Calculated properties

[r²SCAN+rVV10] V5S8 [C2/m, no. 12]: net magnetization = 0.00 Bohr magnetons per atom
[r²SCAN+rVV10] Ra5CrN5 [C2/m]: net magnetization = 0.00 Bohr magnetons per atom
[r²SCAN+rVV10] BaSb2O(BO3)2 [P6_3/m, no. 176]: net magnetization = 0.00 Bohr magnetons per atom
[HSE06+D3] kesterite Ag2ZnGeS4 [I-4, no. 82]: net magnetization = 0.00 Bohr magnetons per atom
[HSE06+D3] příbramite (CuSbSe2) [Pnma, no. 62]: net magnetization = 0.00 Bohr magnetons per atom
[r²SCAN+rVV10] PbZrO4 [Cmmm, no. 65]: net magnetization = 0.00 Bohr magnetons per atom
[r²SCAN+rVV10] Pd5Au2Sn [I4/mmm]: net magnetization = 0.00 Bohr magnetons per atom
[DFT (r2SCAN)] CsSmMnSe3 [Cmcm] (remark: 4f moments left out): net magnetization = 0.00 Bohr magnetons per atom
[DFT (r2SCAN)] Na2Zn2Al [Immm]: net magnetization = 0.00 Bohr magnetons per atom
[hybrid DFT (HSE06)] V2Te2O9 [Fdd2, no. 43]: net magnetization = 0.00 Bohr magnetons per atom
[r²SCAN+rVV10] Na2MgSn2S6 [C2/m]: net magnetization = 0.00 Bohr magnetons per atom
[DFT (r2SCAN)] orthorhombic Cu2GeSe3 [Imm2, no. 44]: net magnetization = 0.00 Bohr magnetons per atom
[r²SCAN+rVV10] LiSr2ReN4 [P2_1/m, no. 11]: net magnetization = 0.00 Bohr magnetons per atom
[r²SCAN+rVV10] CsBSe3 [P2_1/c, no. 14]: net magnetization = 0.00 Bohr magnetons per atom
[DFT (r2SCAN)] MnFe14Ga [Cmmm, no. 65]: net magnetization = 2.48 Bohr magnetons per atom
[DFT (r2SCAN)] Li2CuSb [F-43m, no. 216]: net magnetization = 0.00 Bohr magnetons per atom